DFT results

tetragonal Ba2ZrO2Se2 (I4/mmm) | mBJ | hole mass (harmonic mean over directions) 0.538 m_e
orthorhombic MgAgCd2Te4 (Ama2), using the MgAgZn2Te4 cell parameters | r2SCAN+SOC | density of states within about 0.4 eV of the Fermi level 0.377 states/eV per atom
rhombohedral Al2PAs (R-3m), using the Ga2PAs cell parameters | PBEsol | shear modulus (Hill average) 37.25 GPa | Young's modulus (Hill average) 97.25 GPa | elastic constant C11 139.7 GPa | elastic constant C12 55.87 GPa | elastic constant C13 47.29 GPa
trigonal Na2Li4UO6 (P-3m1) | r2SCAN+D3(BJ)-ATM | hole mass (harmonic mean over directions) 3.135 m_e